Au$_4$In$_3$Sn$_3$Sb$_2$ in R3m by optB88-vdW (remark: doubtful: it includes the strain energy of another functional's geometry) → formation enthalpy -0.02 eV/atom
HfZr$_3$Ti$_3$Tl in P3m1 by OFR2 (remark: doubtful: it includes the strain energy of another functional's geometry) → formation enthalpy 0.04 eV/atom
rutile TiO$_2$ in P4$_2$/mnm by optPBE-vdW (remark: doubtful) → conduction-band effective mass 0.86 m_0; vs measured: TiO2 (anatase, I41/amd): electron mass 1 m_e (smallest effective mass, slightly oxygen-deficient)
ordered InAs$_{0.5}$P$_{0.5}$ in Imm2 by DFT-HSE06 (remark: doubtful: it includes the strain energy of another functional's geometry) → formation enthalpy -0.04 eV/atom